Calculated properties

Formula  Space group  Theory  Remark  Result
rhombohedral Ba₃Mg₇Zn₂ intermetallic  R-3m, No. 166  r2SCAN  -  shear modulus μ 8.9 GPa; modulus of elasticity 24.1 GPa; Poisson's ratio 0.35; D_calc 3.33 g/cc; bulk modulus (K) 26.8 GPa; universal anisotropic index 7.7
tetragonal HfPd₇P₂ (hafnium palladium phosphide)  I4/mmm, No. 139  r2SCAN  metallic, and in good metals electrons carry most of the heat  Pugh ratio (K/G) 3.03; longitudinal acoustic velocity 4.96 km/s; S-wave velocity V_S 2.38 km/s; Debye velocity 2.67 km/s; Debye temperature 319 K; κ_ph,min 0.87 W/(m·K)
monoclinic Ca₇Mg₂N₆ (calcium magnesium nitride)  C2/m, No. 12  r2SCAN  -  ΔE(VB1–VB2) 0.03 eV
TaNbFe  I4mm  r2SCAN  -  Fermi-level density of states 0.44 per eV per atom
orthorhombic TaNbW intermetallic  Fmm2, No. 42  r2SCAN  -  width of the photon-energy range with hyperbolic dispersion 0.00 eV; interband ε_2 averaged over 800–2500 nm 25
rhombohedral Ti₃Co₄In intermetallic  R-3m, No. 166  r2SCAN  -  Im ε_inter at ħω = 3 eV 27; Im ε_inter at ħω = 5 eV 8.7
RbBiGe2Cl8  P-1  r2SCAN+rVV10  -  formation enthalpy -1.24 eV/atom
keatite SiO₂  -  r2SCAN  -  hole eff. mass (ab plane) 5.1 mₑ; m_h* (∥ c) 23 mₑ
orthorhombic Y₅Ge₄ (yttrium germanide)  Cmce, No. 64  r2SCAN  -  optical absorption per unit volume of a small spherical particle in water between 400 and 700 nm 16 μm²/μm³; optical absorption per unit volume of a small spherical particle in water between 700 and 1350 nm 5.9 μm²/μm³
Na3TiF7  Cm  r2SCAN  -  ΔE(VB1–VB2) 0.18 eV
rhombohedral Ti₃PtC (titanium platinum carbide)  R-3c, No. 167  r2SCAN  -  DOS(E_F) (with SOC) 0.31 per eV per atom; atomisation energy per atom including spin-orbit effects 6.28 eV/atom
orthorhombic Ni₃Pt₄Cu intermetallic  Pmma, No. 51  r2SCAN  -  net spin moment 0.51 μ_B/atom
Tl2PdICl3  Amm2  r2SCAN+rVV10  -  Tl 6s PDOS per atom integrated over occupied states 2.0; DOS-weighted average of E − E_VBM over occupied Tl 6s states -3.78 eV; Tl 6p PDOS per atom integrated over occupied states 0.8; Pd 4d PDOS per atom integrated over occupied states 8.9; DOS-weighted average of E − E_VBM over occupied Pd 4d states -2.10 eV; I 5p PDOS per atom integrated over occupied states 5.1
CaEu(OH)2Cl2  P3m1  r2SCAN  -  magnitude of e²qQ/h at the Eu site 323 MHz; highest Eu NQR frequency 96.9 MHz
Ca2PtP  Amm2  r2SCAN  -  bulk modulus K 64 GPa
triclinic C₂₄H₁₆Cl₄Cu₂FeN₈  P-1, No. 2  HSE06  -  computed E_gap 3.06 eV
orthorhombic Y₃NiGa₁₀ intermetallic  Pmmm, No. 47  r2SCAN  -  real relative permittivity (n² − k²) at 633 nm 3.0; imaginary relative permittivity (2nk) at 633 nm 27
MgAl5S8  F-43m  r2SCAN  -  Im ε_inter at ħω = 0.5 eV 5.2; Im ε_inter at ħω = 0.75 eV 2.2; Im ε_inter at ħω = 1 eV 0.81; Im ε_inter at ħω = 1.25 eV 0.09; Im ε_inter at ħω = 1.5 eV 0.16; Im ε_inter at ħω = 2 eV 0.02
Nb3Ru4Al  P4/mmm  r2SCAN  -  formation enthalpy -0.44 eV/atom
orthorhombic La₃AuZn₃ intermetallic  Imm2, No. 44  r2SCAN  -  distance between the nearest gold and zinc atoms 2.67 Å; nearest-neighbour Zn–Zn distance 2.68 Å; distance between the nearest lanthanum and zinc atoms 3.13 Å; distance between the nearest lanthanum and gold atoms 3.16 Å
rhombohedral K₂GePoO₆  R3, No. 146  r2SCAN shifted to the HSE06 gap  -  n(0) 1.91; high-frequency dielectric constant ε_∞ 3.63; index of refraction at 589 nm 1.99; optical anisotropy Δn in the long-wavelength limit 0.131; optical birefringence at 589 nm 0.175; reciprocal dispersive power 13
hexagonal NdAuSn intermetallic  P6₃/mmc, No. 194  r2SCAN  -  width of the photon-energy range with hyperbolic dispersion 0.00 eV; interband ε_2 averaged over 800–2500 nm 34
Sc6RhO12  R-3  r2SCAN  -  hole eff. mass (ab plane) 5.5 mₑ; m_h* (∥ c) 4.4 mₑ
monoclinic Ni₂S (nickel sulfide)  C2/c, No. 15  r2SCAN  -  electric field gradient V_zz at Ni -3.84 ×10²¹ V/m²; nickel electric field gradient (EFG) asymmetry parameter 0.92; magnitude of e²qQ/h at the Ni site 15.1 MHz; highest Ni NQR frequency 8.53 MHz; electric field gradient V_zz at S 1.15 ×10²¹ V/m²; sulfur electric field gradient (EFG) asymmetry parameter 0.66